isolated W atom adsorbed at the B-type ledge of Mg(0001) (triangular microfacet geometry) by RPBE (remark: the same calculation in r2SCAN+rVV10 missed its lab check on barriers; the adatom is metastable, as it's lower once it enters or rearranges the surface; functionals disagree on its spin) -> upper-terrace diffusion barrier (hopping) 0.077 eV, Ea for hopping along the step foot 0.153 eV, push-out barrier for step descent, from the upper edge 0.019 eV, EES (exchange), descent saddle relative to terrace saddle -0.059 eV
isolated Zr adatom at the A-type step (square microfacet) of Ru(0001) by r²SCAN+rVV10 (remark: this method missed its lab check on barriers; the slab's magnetism may be an artefact) -> upper-terrace diffusion barrier (hopping) 0.324 eV, Ea for hopping along the step foot 0.561 eV, barrier for adatom descent by rolling over the step edge, from the upper-edge site 0.665 eV, ES barrier for descent by hopping, E_saddle(step) − E_saddle(terrace) 0.883 eV, push-out barrier for step descent, from the upper edge 0.362 eV, EES (exchange), descent saddle relative to terrace saddle 0.580 eV
a single Bi adatom at an A step (with a square microfacet) of Ir(111) by r²SCAN+rVV10 (remark: this method missed its lab check on barriers) -> upper-terrace diffusion barrier (hopping) 0.290 eV, Ea for hopping along the step foot 0.603 eV, barrier for adatom descent by rolling over the step edge, from the upper-edge site 0.192 eV, ES barrier for descent by hopping, E_saddle(step) − E_saddle(terrace) -0.073 eV
isolated Ag atom adsorbed at the B-type ledge of Re(0001) (triangular microfacet geometry) by DFT (PBEsol) (remark: the same calculation in r2SCAN+rVV10 missed its lab check on barriers) -> upper-terrace diffusion barrier (hopping) 0.102 eV, Ea for hopping along the step foot 0.409 eV, barrier for adatom descent by rolling over the step edge, from the upper-edge site 0.322 eV, ES barrier for descent by hopping, E_saddle(step) − E_saddle(terrace) 0.268 eV
isolated Mn atom adsorbed at the B-type ledge of Pd(111) (triangular microfacet geometry) by r²SCAN+rVV10 (remark: this method missed its lab check on barriers; the slab's magnetism may be an artefact) -> upper-terrace diffusion barrier (hopping) 0.123 eV, Ea for hopping along the step foot 0.301 eV, barrier for adatom descent by rolling over the step edge, from the upper-edge site 0.644 eV, ES barrier for descent by hopping, E_saddle(step) − E_saddle(terrace) 0.612 eV, push-out barrier for step descent, from the upper edge 0.231 eV, EES (exchange), descent saddle relative to terrace saddle 0.198 eV
isolated Ni adatom at the A-type step (square microfacet) of Ti(0001) by RPBE (remark: the same calculation in r2SCAN+rVV10 missed its lab check on barriers) -> upper-terrace diffusion barrier (hopping) 0.177 eV, Ea for hopping along the step foot 0.377 eV, barrier for adatom descent by rolling over the step edge, from the upper-edge site 1.112 eV, ES barrier for descent by hopping, E_saddle(step) − E_saddle(terrace) 0.886 eV, push-out barrier for step descent, from the upper edge 0.548 eV, EES (exchange), descent saddle relative to terrace saddle 0.322 eV
single Ti adatom at a close-packed step on vicinal Rh(100) by DFT (PBEsol) (remark: the same calculation in r2SCAN+rVV10 missed its lab check on barriers) -> upper-terrace diffusion barrier (hopping) 0.752 eV, Ea for hopping along the step foot 0.679 eV, barrier for adatom descent by rolling over the step edge, from the upper-edge site 1.316 eV, ES barrier for descent by hopping, E_saddle(step) − E_saddle(terrace) 0.806 eV, push-out barrier for step descent, from the upper edge 0.835 eV, EES (exchange), descent saddle relative to terrace saddle 0.325 eV
single Bi adatom at a close-packed step on vicinal Cu(100) by DFT (PBEsol) (remark: the same calculation in r2SCAN+rVV10 missed its lab check on barriers) -> upper-terrace diffusion barrier (hopping) 0.549 eV, Ea for hopping along the step foot 0.238 eV, barrier for adatom descent by rolling over the step edge, from the upper-edge site 1.075 eV, ES barrier for descent by hopping, E_saddle(step) − E_saddle(terrace) 0.482 eV, push-out barrier for step descent, from the upper edge 0.600 eV, EES (exchange), descent saddle relative to terrace saddle 0.007 eV
single Rh adatom at a close-packed step on vicinal V(110) by RPBE (remark: the same calculation in r2SCAN+rVV10 missed its lab check on barriers; the adatom is metastable, as it's lower once it enters or rearranges the surface; the program warned about an electronic state) -> upper-terrace diffusion barrier (hopping) 0.345 eV, ES barrier for descent by hopping, E_saddle(step) − E_saddle(terrace) 1.165 eV, EES (exchange), descent saddle relative to terrace saddle 0.253 eV
a single Ta adatom at a close-packed step of Nb(110) by DFT (PBEsol) (remark: the same calculation in r2SCAN+rVV10 missed its lab check on barriers) -> upper-terrace diffusion barrier (hopping) 0.348 eV, Ea for hopping along the step foot 0.466 eV, barrier for adatom descent by rolling over the step edge, from the upper-edge site 1.820 eV, ES barrier for descent by hopping, E_saddle(step) − E_saddle(terrace) 1.258 eV, push-out barrier for step descent, from the upper edge 0.232 eV, EES (exchange), descent saddle relative to terrace saddle -0.330 eV
single Ni adatom at a close-packed step on vicinal Ta(110) by DFT (PBEsol) (remark: the same calculation in r2SCAN+rVV10 missed its lab check on barriers) -> upper-terrace diffusion barrier (hopping) 0.520 eV, Ea for hopping along the step foot 0.512 eV, barrier for adatom descent by rolling over the step edge, from the upper-edge site 1.181 eV, ES barrier for descent by hopping, E_saddle(step) − E_saddle(terrace) 0.763 eV, push-out barrier for step descent, from the upper edge 0.801 eV, EES (exchange), descent saddle relative to terrace saddle 0.383 eV
single Rh adatom at a close-packed step on vicinal Pt(100) by RPBE (remark: the same calculation in r2SCAN+rVV10 missed its lab check on barriers; functionals disagree on its spin) -> upper-terrace diffusion barrier (hopping) 1.003 eV, Ea for hopping along the step foot 0.695 eV, barrier for adatom descent by rolling over the step edge, from the upper-edge site 1.137 eV, ES barrier for descent by hopping, E_saddle(step) − E_saddle(terrace) 0.109 eV, push-out barrier for step descent, from the upper edge 0.758 eV, EES (exchange), descent saddle relative to terrace saddle -0.271 eV
isolated Al adatom at the A-type step (square microfacet) of Zn(0001) by r²SCAN+rVV10 (remark: this method missed its lab check on barriers; the search for paths was incomplete; the adatom is metastable, as it's lower once it enters or rearranges the surface; a saddle lies slightly off the traced path) -> upper-terrace diffusion barrier (hopping) 0.028 eV, Ea for hopping along the step foot 0.212 eV, barrier for adatom descent by rolling over the step edge, from the upper-edge site 0.137 eV, ES barrier for descent by hopping, E_saddle(step) − E_saddle(terrace) 0.109 eV, push-out barrier for step descent, from the upper edge 0.052 eV, EES (exchange), descent saddle relative to terrace saddle 0.024 eV
a single Ni adatom at a B step (with a triangular microfacet) of Zr(0001) by r²SCAN+rVV10 (remark: this method missed its lab check on barriers; the adatom is metastable, as it's lower once it enters or rearranges the surface; the slab's magnetism may be an artefact) -> upper-terrace diffusion barrier (hopping) 0.166 eV, Ea for hopping along the step foot 0.121 eV, barrier for adatom descent by rolling over the step edge, from the upper-edge site 1.346 eV, ES barrier for descent by hopping, E_saddle(step) − E_saddle(terrace) 1.087 eV, push-out barrier for step descent, from the upper edge 0.306 eV, EES (exchange), descent saddle relative to terrace saddle 0.046 eV
a single Ti adatom at a B step (with a triangular microfacet) of Au(111) by DFT (PBEsol) (remark: the same calculation in r2SCAN+rVV10 missed its lab check on barriers; the adatom is metastable, as it's lower once it enters or rearranges the surface) -> upper-terrace diffusion barrier (hopping) 0.124 eV, Ea for hopping along the step foot 0.340 eV, barrier for adatom descent by rolling over the step edge, from the upper-edge site 0.487 eV, ES barrier for descent by hopping, E_saddle(step) − E_saddle(terrace) 0.363 eV
isolated Zn atom adsorbed at the B-type ledge of Al(111) (triangular microfacet geometry) by RPBE (remark: the same calculation in r2SCAN+rVV10 missed its lab check on barriers) -> upper-terrace diffusion barrier (hopping) 0.073 eV, Ea for hopping along the step foot 0.223 eV, barrier for adatom descent by rolling over the step edge, from the upper-edge site 0.035 eV, ES barrier for descent by hopping, E_saddle(step) − E_saddle(terrace) 0.065 eV, push-out barrier for step descent, from the upper edge 0.041 eV, EES (exchange), descent saddle relative to terrace saddle 0.072 eV
isolated Ir adatom at the A-type step (square microfacet) of Ni(111) by r²SCAN+rVV10 (remark: this method missed its lab check on barriers) -> upper-terrace diffusion barrier (hopping) 0.046 eV, Ea for hopping along the step foot 0.695 eV, barrier for adatom descent by rolling over the step edge, from the upper-edge site 0.883 eV, ES barrier for descent by hopping, E_saddle(step) − E_saddle(terrace) 0.698 eV, push-out barrier for step descent, from the upper edge 0.010 eV, EES (exchange), descent saddle relative to terrace saddle -0.176 eV
single In adatom at a close-packed step on vicinal Mo(110) by DFT (PBEsol) (remark: the same calculation in r2SCAN+rVV10 missed its lab check on barriers) -> upper-terrace diffusion barrier (hopping) 0.258 eV, Ea for hopping along the step foot 0.291 eV, barrier for adatom descent by rolling over the step edge, from the upper-edge site 0.607 eV, ES barrier for descent by hopping, E_saddle(step) − E_saddle(terrace) 0.452 eV, push-out barrier for step descent, from the upper edge 1.139 eV, EES (exchange), descent saddle relative to terrace saddle 0.984 eV
a single Mo adatom at an A step (with a square microfacet) of Ag(111) by RPBE (remark: the same calculation in r2SCAN+rVV10 missed its lab check on barriers; the adatom is metastable, as it's lower once it enters or rearranges the surface) -> upper-terrace diffusion barrier (hopping) 0.037 eV, Ea for hopping along the step foot 0.271 eV, barrier for adatom descent by rolling over the step edge, from the upper-edge site 0.408 eV, ES barrier for descent by hopping, E_saddle(step) − E_saddle(terrace) 0.381 eV, push-out barrier for step descent, from the upper edge 0.157 eV, EES (exchange), descent saddle relative to terrace saddle 0.130 eV